crystal & case & method & remark & solute binding energy at the most stable site relative to a substitutional site in bulk Mo, negative if bound [eV] \\
\hline
Au at the Σ11 (332)[1$\bar{1}$0] symmetric tilt grain boundary in bcc Mo & solute coverage of one atom per 0.93 nm² & r2SCAN & this method missed its lab check & -1.42 \\